{"compound": "transition state of the gas-phase protolysis MoH2Cp2 + (CH3)3CNH2 → MoH((CH3)3CNH)Cp2 + H2", "system": "singlet path", "method": "ωB97X-D3(BJ)", "H-H distance (forming bond) [Å]": 1.67, "H-H Mayer bond order (forming bond)": 0.15}
{"compound": "transition state of the gas-phase reaction MoH2Cp2 + cyclo[NHSiH2NHSiH2] → MoH(cyclo[NSiH2NHSiH2])Cp2 + H2", "system": "singlet path; second reactant: a molecular model of a silazane ring of two Si; surface modeled: silicon nitride", "method": "ωB97X-D3(BJ)", "H-H distance (forming bond) [Å]": 0.99, "H-H Mayer bond order (forming bond)": 0.47}
{"compound": "gas-phase oxidative addition NbHCp2 + H2 → NbH3Cp2", "method": "ωB97X-D3(BJ)", "H-H distance (broken bond, in the product) [Å]": 3.02, "H-H Mayer bond order (broken bond, in the product)": 0.00, "Nb-H distance (new bond in the product) [Å]": 1.73, "Nb-H Mayer bond order (new bond in the product)": 0.86, "Hirshfeld charge on the Nb in the product [e]": 0.41}